Calculated properties

We ran HSE06 (relaxed in HSE06) on self-trapped holes (a peroxide at charge +2) in amorphous InGaZnO4 (cooled at 270 K/ps) (remark: a learned potential made the glass; not checked against measurements, and a related check on crystals missed) and found that its standard deviation of the transition level ε(+2/0) over sites at the valence band maximum is 0.19 eV, its standard deviation of the transition level ε(+2/+1) over sites at the valence band maximum is 0.24 eV, its σ[ε(+2/0) − Ev] across sites at the VBM is 0.21 eV, its σ[ε(+2/+1) − Ev] across sites at the VBM is 0.29 eV and its σ[ε(+1/0) − Ev] across sites at the VBM is 0.22 eV.
We ran DFT-HSE06 on self-trapped holes (a peroxide at charge +2) in amorphous In-Ga-Zn oxide (In:Ga:Zn = 2:1:3) (remark: a learned potential made the glass; not checked against measurements, and a related check on crystals missed) and found that its standard deviation of the transition level ε(+2/0) over sites at the valence band maximum is 0.18 eV.